{"formula": "GaCoZr", "sg": "P-62m", "xc": "DFT-r2SCAN", "Ga quadrupolar coupling constant C_Q (absolute value) [MHz]": 15.3, "highest nuclear quadrupole resonance frequency of gallium [MHz]": 7.78}